First-principles data

Crystal  Symmetry  System  Method  Remark  Result
HF-mediated Si–N bond breaking with H₃O⁺ participation in the SiF₃-NHSiH₃ cluster model of SiN_x in aqueous media  -  with 3 extra waters treated explicitly, 1 mol L⁻¹ preassembled etchant, via an associative path other than the lowest path identified  DLPNO-CCSD(T)/CBS//B3LYP-D4 plus ωB97M-V/SMD solvation  this method missed its lab check; rough, as a constrained structure stands in for a saddle; the vibrations don't confirm a saddle; a structure keeps a stray imaginary mode; ωB97M-V's Si-N barriers are far below those from measured etch rates  Δ‡G at 25 °C (greatest increase from the reactants or any preceding local minimum) 56.3 kJ/mol
ruthenium monoaluminide  Pm3̄m, No. 221  freestanding (110) thin film (t = 0.63 nm), 3 ML thick  DFT (r2SCAN)  -  N(EF) 0.775 states/(eV atom)
the gas-phase ligand exchange AlH(CH3)2 + SiH3N(CH3)2 → AlH(N(CH3)2)(CH3) + SiH3CH3  -  -  CCSD(T)//ωB97X-D3(BJ)  not checked against measurements  activation enthalpy at 298 K relative to the separated reactants on the singlet surface 6.9 kJ/mol
originally bare MgO(100) in which 11.4 O per nm² were replaced by 2 F apiece  -  lateral cell area of 1.41 nm²  r2SCAN+rVV10  a rebuilt layer, which a real surface needn't reach; from a provisional projection; the slab may be too thin  ⟨ICOHP⟩ of F–Mg bonds for an added F atom bound to 3 Mg with at least one of them over 0.6 Å higher than itself -1.20 eV; average ICOBI(F–Mg) (added F bound to 3 Mg, one or more of which sit over 0.6 Å above it) 0.10
gaseous InF(OH)  -  name: fluoro(hydroxo)indium  binary-encounter-Bethe (BEB) theory on Hartree-Fock orbitals with an ωB97M-V threshold  not checked against measurements  peak electron-impact total ionization cross section (TICS) 6.47 Å²; electron energy at the peak of the ionisation cross section 102 eV
pseudomorphic Ru film on the bare cubic TaN(100) surface  -  -  DFT (PBEsol)  the same calculation in r2SCAN+rVV10 missed its lab check on wetting; depends on the slab's thickness, as the crystal is unstable; a layer relaxed to another structure in this method; a soft, vacancy-free slab, unlike the real crystal; the slab's layers can slide, which moves energies by 0.2 eV  formation energy per atom of monolayer 1 relative to the unstrained bulk metal (negative = wetting) 1.16 eV; Δγ = (EML/sub − E_sub − N E_bulk)/A 1.93 J/m^2; per-atom atomization energy of the first adsorbed monolayer, to free atoms and the bare substrate 6.61 eV
aqueous Y-O scission with HF₂⁻ as the etching species (YCl₂(H₂O)-OY(OH)₂(H₂O) cluster for Y₂O₃)  -  pathway with the entering group first bound to the metal, at 1 M etchant with 3 more explicit waters  LC-ωPBE-D3(BJ)/SMD//B3LYP-D4  this method missed its lab check; includes the metal's uptake of water; the metal may hold too few waters; forms with a further bridge, which can be much lower, were left out  complexation free energy at 25 °C (reactant complex minus separated reactants) -100.2 kJ/mol; ΔG of TS1 for Y-F bond formation at 25 °C with respect to the separate reactants -82.7 kJ/mol; Gibbs free energy at 25 °C of intermediate Int1 (after the metal binds a new ligand other than water, before bond cleavage) referenced to the infinitely separated reactants -134.7 kJ/mol; Gibbs free energy of TS2 (Y–F bond formation) relative to the separated reactants at 25 °C -98.6 kJ/mol; Gibbs free energy change at 25 °C from the separated reactants to the second intermediate, with the bond intact and a new non-water ligand on the metal center -158.0 kJ/mol; Gibbs energy ΔG of transition state 3 (involving 2 hydrogen transfers) at 25 °C referenced to the reactants at infinite separation -127.1 kJ/mol
amorphous Al₂O₃ with 7.2 F atoms/nm²  -  surface Al atom (bonded to F and 4 O, and to Cl of the adsorbate; 1.8 Å below the adsorbate-free surface's top heavy atom) beside intact adsorbed HCl, adsorbed at a surface density of 0.90 × 10¹⁴ per cm²  r2SCAN ΔSCF on r2SCAN+rVV10 geometries  its lab check passed, but had no case like this; one small patch, and a learned potential made the glass; the surface is metastable, as it has a lower form; its calibration, in a metal, may not carry over; a bond of the surface opens  Al 2p3/2 core ionization energy (relative to the vacuum level of the surface with no adsorbate, calibrated using one experimental peak) 81.93 eV
bare anatase TiO2(101)  -  etch step CH3F(g) → CH3 (on 1 O) + F (on 1 Ti) (CH3F breaking its C-F bond), 1.16 nm² cell  RPBE//r2SCAN+rVV10  not checked against measurements  intrinsic activation energy (relative to the adsorbed reactant) 1.76 eV; relative energy of the transition state, with the separated reactants as zero 1.76 eV; Eb,rev 2.34 eV
β-Si₃N₄(0001) surface with 6.0 NH₂ groups and 6.0 NH groups per nm²  -  etch step (*N)2SnF2 + HCl(g) → (*N)SnClF2 + *NH (HCl breaking the Sn-N back bond; once the site has reacted with 1 HF; Sn in place of the reacting Si atom; the site also has a dative bond to *NH2), periodic slab with a lateral area of 1.50 nm²  HSE06-D3(BJ)//r2SCAN+rVV10  r2SCAN+rVV10 missed its lab check on barriers; a higher saddle may lie on the way; a lower adsorbed state, with the proton already passed, may exist; a proton is already shared or passed in the adsorbed state  energy barrier from the adsorbed reactants to the transition state 2.97 eV
the gas-phase reaction Al(iPr)3 → AlH(iPr)2 + propene  -  -  PBE0-D3(BJ)  the same calculation in ωB97M-V missed its lab check; the saddle lies below the separated products  one-step activation enthalpy at 298 K 108.1 kJ/mol; activation entropy ΔS‡ at T = 298 K and p = 1 bar for a single step -23 J/(mol K)
the gas-phase dissociation Si(vinyl)4⁺ (rearranged) → Si(vinyl)3 + C2H3⁺  -  -  ωB97M-V//ωB97X-D3(BJ)  not checked against measurements  ΔE of dissociation at 0 K 5.06 eV
pseudomorphic Ti on Nb(110)  -  -  rev-vdW-DF2  the same calculation in r2SCAN+rVV10 missed its lab check on wetting  formation energy per atom of monolayer 1 relative to the unstrained bulk metal (negative = wetting) -0.08 eV; energy per atom to add ML 2, referenced to strain-free bulk metal -0.02 eV; energy per atom to add ML 3, referenced to strain-free bulk metal 0.07 eV; Δγ = (EML/sub − E_sub − N E_bulk)/A -0.18 J/m^2; per-atom atomization energy of the first adsorbed monolayer, to free atoms and the bare substrate 5.47 eV; energy per atom to bury the first monolayer beneath the top substrate layer 0.15 eV
freestanding Hf₀.₅Zr₀.₅O₂ membrane with (112) faces and 8 cation layers, derived from the tetragonal P42/nmc polymorph  -  indices defined for lattice constants 3.6, 3.6, 5.2 Å, hafnium and zirconium occupying alternate planes, double-sided adsorption with 1 HF per side in a 37 Å² cell  r2SCAN on r2SCAN+rVV10 geometries  not checked against measurements  parent-crystal ΔE vs. bulk monoclinic (P21/c) 114.1 meV per cation
anatase TiO₂ with 4 Ti replaced by Ta and 1 Ti vacancy per 12 f.u.  -  lowest-energy config. found, stress σ = 0, s.g. P1  r2SCAN+rVV10  not checked against measurements  ECN of Ta 5.6; maximum Ta displacement from the ideal position 0.21 Å; maximum O displacement from the ideal position 0.33 Å
amorphous indium gallium zinc oxide with an atomic ratio of In:Ga:Zn = 2:1:3  -  O atom (bonded to 2 In, 1 Ga and 1 Zn at 1.93 to 2.27 Å), defect-free quenched configuration #1  DFT (r2SCAN)  such values missed their lab check; a learned potential made the glass  ¹⁷O C_Q -2.44 MHz; quadrupolar asymmetry parameter ηQ 0.30
H-covered GaP(001)-2×2  -  reaction Al(CH3)3(g) + H* → Al(CH3)2* + CH4(g) (exchange with a surface group; the molecule's C atom bonds to the surface group's H atom, and the rest of the molecule stays on the surface) at a surface P atom, one H on each dimer, 1.18 nm² cell  transition-state theory on rev-vdW-DF2//r2SCAN+rVV10  not checked against measurements  log10 of the reaction rate per free site in s⁻¹ from the gas at 1 Torr and 400 °C 0.6; log10 of the reaction rate per free site in s⁻¹ from the gas at 1 Torr and 550 °C 0.6; log10 of the reaction rate per free site in s⁻¹ from the gas at 1 Torr and 700 °C 0.6; log10 of the surface reaction rate constant in s⁻¹, starting from the adsorbed state, at 400 °C 6.8; log10 of the surface reaction rate constant in s⁻¹, starting from the adsorbed state, at 550 °C 7.9; log10 of the surface reaction rate constant in s⁻¹, starting from the adsorbed state, at 700 °C 8.6
gas-phase dissociative ionization e⁻ + Sn(tBu)(NMe2)2 → Sn(tBu)(NMe2)⁺ + NMe2 + 2 e⁻  -  -  r2SCAN-D4//ωB97X-D3(BJ)  not checked against measurements  thermodynamic energy threshold E_thr at 0 K 7.92 eV
NH₃* → NH₂* + H* on Hf/N-terminated HfN(100)  -  -  rev-vdW-DF2  the program warned about an electronic state  transition-state N–H bond length for the bond being broken 1.46 Å; ν‡ (magnitude of the imaginary frequency, fixed slab) 1089 cm⁻¹; net Bader charge of the adsorbate at the transition state -0.18 e; E_ZPE(TS) − E_ZPE(IS) -0.16 eV
interstitial N at the (101) twin boundary in MnP-type NiSi  -  0.99 solute atoms per nm²  PBEsol + Landauer transport  the same calculation in r2SCAN missed its lab check on pure metals' clean boundaries; a lower structure may exist; may not be converged  solute-induced increase in specific grain boundary resistance 0.56 fΩ m²; RA product 2.16 fΩ m²; R̄ 57.7 %; G/A (Landauer) 0.2671 ×10¹⁵ S/m²
gas-phase reaction e + InBr₃(CO) → InBr₂(CO) + Br⁺ + 2e  -  -  B2GP-PLYP-D3(BJ)//ωB97X-D3(BJ)  not checked against measurements  thermodynamic energy threshold E_thr at 0 K 14.93 eV
wurtzite-type Al₀.₆₇Sc₀.₃₃N with gallium substituted on 16.7% of the cation sites  -  biaxially strained (-2%) (0001) film, single Al₂₄Sc₁₆Ga₈N₄₈ SQS, coherent polarization reversal through the layered hexagonal phase  DFT-LDA  the same calculation in r2SCAN+rVV10 missed its lab check; real films switch at far lower fields  forward-switching intrinsic Ec, from the steepest gradient of the energy–polarization path 29.9 MV/cm; homogeneous-switching coercive field from the path's steepest slope, backward 30.1 MV/cm
amorphous indium gallium zinc oxide with an atomic ratio of In:Ga:Zn = 4:1:1  -  O atom (bonded to 4 In; 2.87 Å from the defect) at an O vacancy (charge +2; the missing O was bonded to 3 In and 1 Zn; nearest metals Zn at 2.1 Å, In at 2.4 Å, In at 2.7 Å, In at 2.8 Å and Ga at 3.2 Å)  LAK on r2SCAN geometries  such values missed their lab check; a learned potential made the glass; includes a lasting rearrangement of the glass  ¹⁷O C_Q -2.82 MHz
reaction Mo((CH3)3CN)2Cl2* + Al* → Mo((CH3)3CN)2Cl* + AlCl* on Mo(110)  -  -  rev-vdW-DF2  the barrier may be far too high, as the path may not begin at the reactant's lowest pose; an earlier saddle may be higher  transition-state Mo–Cl bond length for the bond being broken 3.97 Å; r(Cl···Al) of the newly forming bond in the transition structure 2.48 Å; ν‡ (magnitude of the imaginary frequency, fixed slab) 53 cm⁻¹; net Bader charge of the adsorbate at the transition state -1.85 e; E_ZPE(TS) − E_ZPE(IS) -0.07 eV
wurtzite GaN  P63mc  interstitial Pt, net spin 0 μB at charge +4 and 1 μB at charge +3  DD-r2SCAN  one charge is never the lowest (negative U); the carrier changes its orbital on the way; from an extrapolated curve; such barriers missed their lab check, and real ones can be far lower  classical activation energy for electron capture at charge +4, from the CC diagram 1.78 eV
the gas-phase dissociative ionization e⁻ + EtPO3H2 → CH3CH2P(O)OH + OH⁺ + 2 e⁻  -  parent molecule: ethylphosphonic acid  CCSD(T)//ωB97X-D3(BJ)  not checked against measurements  thermodynamic energy threshold E_thr at 0 K 18.07 eV
a free-standing (001) film of 6 cation layers cut from monoclinic (P21/c) HfO2  -  with 2 H2O taken up on each face per 26 Å² cell  r2SCAN on r2SCAN+rVV10 geometries  not checked against measurements  excess energy over the bulk monoclinic (P21/c) polymorph and free H₂O molecules at 0 K -22.9 meV per cation
ZrO₂ in the antipolar orthorhombic Pbca structure with a non-compensated O vacancy content of 6.25% (per O site)  -  fully relaxed Zr₃₂O₆₀ supercell  DFT-LDA  not checked against measurements  shortest pseudocubic lattice parameter 4.980 Å; intermediate edge length of the pseudocubic cell 4.990 Å; longest edge of the pseudocubic cell 5.214 Å
gas-phase dissociative electron attachment e⁻ + SiHMe2 → SiHMe⁻ + CH3  -  -  B2GP-PLYP-D3(BJ)//ωB97X-D3(BJ)  not checked against measurements  thermodynamic energy threshold E_thr at 0 K 2.08 eV
otherwise hydrogen-terminated Si(110) surface  -  band of the scissor of SiH2 bonded to Cl and Ge (one mode per cell) at the reacting site after the step SiH2Cl2(g) → SiH2Cl* + Cl* (at two bonded surface atoms (bare Ge and bare Ge)), lateral cell size 1.3 nm²  r2SCAN+rVV10  the product may have lower forms  wave number (harmonic) 928 cm⁻¹; harmonic vibrational frequency upon H-to-D isotopic substitution 670 cm⁻¹
interstitial O atom at the coincidence interface formed by the RuAl(110) and Ti(0001) surfaces  -  1 solute per 1.26 nm², 10:18 surface unit cell match, twist angle 5.3°, Ti strain -2.2% and -4.2%  RPBE  the same calculation in r2SCAN missed its lab check; an idealized interface, with no sites tried inside the Ti; a lower, rearranged form isn't counted; the conductor would break within itself first  Δ(2γ_int) per solute atom in the Rice-Wang model, solute on the RuAl fracture surface (negative = embrittling) 0.95 eV
LiNbO3-type lithium metatantalate  -  hydrogen at the oxygen position (HO)  r2SCAN with HSE06 band edges + a polaron self-interaction correction  this method missed its lab check on levels  zero-phonon transition energy for hole capture by the q = 0 defect 4.74 eV; reorganisation energy λ for hole capture by a centre of charge 0 0.86 eV; average phonon energy for hole capture in charge state 0 90 meV; lower bound on the Huang–Rhys factor S for hole capture in charge state 0 9.6; classical barrier for nonradiative hole capture in charge state 0 4.39 eV; spectral width of the emission at T = 300 K (h⁺ capture, initial q = 0) 0.67 eV